Simulation summary

PBEsol ΔSCF on r2SCAN+rVV10 geometries run on bare W(110), C atom (bonded to 3 H and C; one of 2 alike) of intact adsorbed iPrOH, coverage 0.88 per nm² (remark: its lab check passed, but had no case like this; the hole is probably overscreened in this small cell) finished: C 1s core-level binding energy relative to EF (calibrated against one experimental peak) = 285.34 eV
PBEsol ΔSCF on r2SCAN+rVV10 geometries run on Ir(111), with a quarter layer of O in fcc hollows (2×2), C atom (bonded to 3 C and Pt) of intact adsorbed Pt(MeCp)Me3, coverage 0.98 per nm² (remark: its lab check passed, but had no case like this) finished: C 1s core-level binding energy relative to EF (calibrated against one experimental peak) = 284.83 eV
RPBE ΔSCF on r2SCAN+rVV10 geometries run on clean (110)-oriented RuAl surface, C atom (in C5H5Mg; bonded to H, 2 C and Mg; one of 5 alike) of reacted MgCp2 (split into C5H5Mg (on Al and Ru) and C5H5 (on Ru)), surface coverage 1.00 nm⁻² (remark: its lab check passed, but had no case like this; other products may be lower; a charge-transfer final state, so the main line may lie higher) finished: C 1s core-level binding energy relative to EF (calibrated against one experimental peak) = 284.26 eV
HSE06 ΔSCF on r2SCAN+rVV10 geometries run on clean (0001)-oriented α-Al2O3 surface, C atom (bonded to 3 C and Ru; one of 2 alike) of intact adsorbed Ru(EtCp)2, surface coverage 0.73 nm⁻² (remark: its lab check passed, but had no case like this) finished: C 1s core-level binding energy (CLBE, from the surface's pre-adsorption vacuum level, aligned to one measured peak) = 290.43 eV
r2SCAN ΔSCF on r2SCAN+rVV10 geometries run on a-HfO2 (6.7 OH/nm²), C atom (in CH3O3S; bonded to 3 H and S) of reacted MeSO3H (split into CH3O3S (on Hf) and H (on O)), surface coverage 0.84 nm⁻² (remark: its lab check passed, but had no case like this; one small patch, and a learned potential made the glass; other products may be lower) finished: C 1s core-level binding energy (CLBE, from the surface's pre-adsorption vacuum level, aligned to one measured peak) = 290.39 eV
r2SCAN ΔSCF on r2SCAN+rVV10 geometries run on bare, unpassivated (-111) surface of the monoclinic polymorph of ZrO2, C atom (bonded to O and Mo; one of 5 alike) of intact adsorbed Mo(CO)6, surface coverage 0.75 nm⁻² (remark: its lab check passed, but had no case like this) finished: C 1s core-level binding energy (CLBE, from the surface's pre-adsorption vacuum level, aligned to one measured peak) = 291.97 eV
PBEsol ΔSCF on r2SCAN+rVV10 geometries run on Mo(110)-(2×1) with 0.5 ML of O in threefold hollow sites, C atom (in C2H5O; bonded to 3 H and C) of reacted SiMe3(OEt) (split into C3H9Si (on O) and C2H5O (on Mo)), surface coverage 0.89 nm⁻² (remark: its lab check passed, but had no case like this; other products may be lower) finished: C 1s core-level binding energy relative to EF (calibrated against one experimental peak) = 284.96 eV
r2SCAN ΔSCF on r2SCAN+rVV10 geometries run on bare Ru(0001), C atom (bonded to 2 H, N and C; one of 2 alike) of intact adsorbed SiMe3(NEt2), coverage 0.99 per nm² (remark: its lab check passed, but had no case like this) finished: C 1s core-level binding energy relative to EF (calibrated against one experimental peak) = 285.75 eV
r2SCAN ΔSCF on r2SCAN+rVV10 geometries run on gaseous 2-dimethylaminoethanol (Hdmae), C atom (bonded to 3 H and N; one of 2 alike), free molecule finished: C 1s core ionization energy (vacuum-level reference, calibrated using one measured peak) = 291.48 eV, XPS chemical shift of C 1s vs. C bonded to 4 H in CH4(g) = 0.64 eV, initial-state contribution to the C 1s core-level shift relative to C bonded to 4 H in gas-phase CH4 = 1.24 eV, final-state relaxation contribution to the C 1s chemical shift from carbon bonded to 4 hydrogen atoms in the free CH4 molecule = -0.60 eV
PBEsol ΔSCF on r2SCAN+rVV10 geometries run on clean NiSi(010) (Pnma setting, b the shortest axis), C atom (bonded to 3 H and S) of intact adsorbed MeSH, surface coverage 0.89 nm⁻² (remark: its lab check passed, but had no case like this; the thin slab distorts; the surface is metastable, as it has a lower form; at best metastable, as a reacted form is lower) finished: C 1s core-level binding energy relative to EF (calibrated against one experimental peak) = 285.39 eV
HSE06 ΔSCF on r2SCAN+rVV10 geometries run on α-quartz SiO2(0001) with 9.7 geminal silanols per nm², C atom (in C12H33HfN4; bonded to 2 H, N and C; C-N 1.48 Å, C-C 1.51 Å) of reacted Hf(NEtMe)4 (turned into C12H33HfN4 (with H from the slab, on O)), coverage 0.70 per nm² (remark: its lab check passed, but had no case like this; other products may be lower) finished: C 1s core-level binding energy (CLBE, from the surface's pre-adsorption vacuum level, aligned to one measured peak) = 291.60 eV
RPBE ΔSCF on r2SCAN+rVV10 geometries run on gaseous bis(1-dimethylamino-2-methyl-2-propoxo)germanium (Ge(dmamp)2), C atom (bonded to 3 H and C; the lower in binding energy of 2 such; one of 2 alike), isolated molecule finished: C 1s core ionization energy (vacuum-level reference, calibrated using one measured peak) = 289.62 eV, XPS chemical shift of C 1s vs. C bonded to 4 H in CH4(g) = -1.22 eV
PBEsol ΔSCF on r2SCAN+rVV10 geometries run on clean CoSi2(111) surface with Si–Co–Si trilayer termination, C atom (bonded to H, N and C; one of 2 alike) of intact adsorbed pyridine, surface coverage 0.91 nm⁻² (remark: its lab check passed, but had no case like this) finished: C 1s core-level binding energy relative to EF (calibrated against one experimental peak) = 285.17 eV
r2SCAN ΔSCF on r2SCAN+rVV10 geometries run on Si(100)-(2×1) with the dangling bond of every dimer atom saturated by one H, C atom (in C4H9O; bonded to 2 H and 2 C; one of 2 alike) of reacted butanal (turned into C4H9O (with H from the slab, on Si)), surface coverage 0.85 nm⁻² (remark: other products may be lower) finished: C 1s core-level binding energy (CLBE, from the surface's pre-adsorption vacuum level, aligned to one measured peak) = 289.22 eV
r2SCAN ΔSCF on r2SCAN+rVV10 geometries run on clean a-InGaZnO4 slab, C atom (bonded to H, C and 2 Co) of intact adsorbed dicobalt hexacarbonyl tert-butylacetylene, surface coverage 0.86 nm⁻² (remark: its lab check passed, but had no case like this; one small patch, and a learned potential made the glass) finished: C 1s core-level binding energy (CLBE, from the surface's pre-adsorption vacuum level, aligned to one measured peak) = 290.00 eV
PBEsol ΔSCF on r2SCAN+rVV10 geometries run on pristine p(2×2)-reconstructed Ge(100) with buckled dimers, C atom (in CH3; bonded to 3 H, and to Ge of the surface) of reacted AlMe2Cl (split into CH3AlCl (on Ge) and CH3 (on Ge)), surface coverage 0.78 nm⁻² (remark: its lab check passed, but had no case like this; other products may be lower) finished: C 1s core-level binding energy (CLBE, from the surface's pre-adsorption vacuum level, aligned to one measured peak) = 288.43 eV
PBEsol ΔSCF on r2SCAN+rVV10 geometries run on bare Cu(111) surface, C atom (bonded to 2 H and C, and to Cu of the surface; one of 2 alike) of intact adsorbed C2H4, surface coverage 1.14 nm⁻² finished: C 1s core-level binding energy relative to EF (calibrated against one experimental peak) = 284.04 eV